Calculated properties

K4UPu3O12 [#71]
functional: r²SCAN
formation enthalpy: -2.90 eV atom⁻¹

Zr4RhZn [P4/mmm]
functional: r²SCAN
formation enthalpy: -0.41 eV atom⁻¹

Cd2FeNpO6 [P-1]
functional: r²SCAN+U
formation enthalpy: -2.00 eV atom⁻¹

TaNi3Pd2 [#65]
functional: r²SCAN
formation enthalpy: -0.23 eV atom⁻¹

CaRu2SiAs [#107]
functional: r²SCAN
formation enthalpy: -0.79 eV atom⁻¹

BaSrAuGe3 [#69]
functional: r²SCAN
formation enthalpy: -0.72 eV atom⁻¹

TiNbMoMn [#216]
functional: r²SCAN
formation enthalpy: -0.06 eV atom⁻¹

Sc11Os4 [#225]
functional: r²SCAN
formation enthalpy: -0.39 eV atom⁻¹

C6H5FN2O [P21/c]
functional: r²SCAN+rVV10
formation enthalpy: -0.18 eV atom⁻¹

AgCoF5 [C2/m]
functional: r²SCAN+U
formation enthalpy: -1.78 eV atom⁻¹

HfTaFe [I4mm]
functional: r²SCAN
formation enthalpy: -0.04 eV atom⁻¹

Cs2NaTbBr6 elpasolite
functional: r²SCAN+rVV10
formation enthalpy: -2.10 eV atom⁻¹

magnesium aluminium oxide [#8]
functional: r²SCAN
formation enthalpy: -3.23 eV atom⁻¹
experiment: MgAl2O4 (spinel, Fd-3m): formation enthalpy = -2307.8 kJ/mol

CsKPo4 [P4/mmm]
functional: r²SCAN+rVV10
formation enthalpy: -0.63 eV atom⁻¹

MnAm2O2Se2 [#115]
functional: r²SCAN
formation enthalpy: -2.29 eV atom⁻¹

Ca2PtIn6 [#164]
functional: r²SCAN
formation enthalpy: -0.49 eV atom⁻¹